Simulation summary

Crystal  Case  Functional  Remark  Result
bare, unpassivated (110) RuAl  C atom (bonded to 3 H and N; one of 3 alike) of intact adsorbed AlH3(NMe3), coverage 1.00 per nm²  PBEsol ΔSCF on r2SCAN+rVV10 geometries  its lab check passed, but had no case like this; partly dissociated, with a bond stretched by over 18%; the hole is probably overscreened in this small cell; a charge-transfer final state, so the main line may lie higher  carbon 1s electron binding energy below the Fermi level after calibration against a single experimental peak 286.69 eV
Ru(0001)-(2×2) with 0.25 ML of O in hcp sites  C atom (bonded to H, 2 C and Co, and to Ru of the surface) of intact adsorbed CoCp2, coverage 0.99 per nm²  PBEsol ΔSCF on r2SCAN+rVV10 geometries  its lab check passed, but had no case like this  carbon 1s electron binding energy below the Fermi level after calibration against a single experimental peak 285.02 eV
amorphous SiO2 with 4.1 OH per nm²  C atom (in a molecule with no bond to the surface; bonded to 2 H and 2 C) of intact adsorbed Si(nPr)(OMe)3, coverage 0.69 per nm²  HSE06 ΔSCF on r2SCAN+rVV10 geometries  its lab check passed, but had no case like this; one small patch, and a learned potential made the glass; the surface is metastable, as it has a lower form  C 1s core-electron binding energy (CEBE) from the adsorbate-free substrate's vacuum level on a scale anchored to one measured line 290.09 eV
bare TiN(100)  C atom (bonded to H and 2 C, and to Ti of the surface; C-C 1.48 Å, C-surface Ti 2.26 Å) of intact adsorbed pyridine, coverage 0.86 per nm²  r2SCAN ΔSCF on r2SCAN+rVV10 geometries  its lab check passed, but had no case like this  carbon 1s electron binding energy below the Fermi level after calibration against a single experimental peak 283.89 eV